Calculated properties

Compound	Symmetry	System	Functional	Mean electron effective mass [electron masses]
monoclinic zinc tin trioxide	C2/m, #12	uniaxial strain ∥ [010]: +2%	PBE	0.16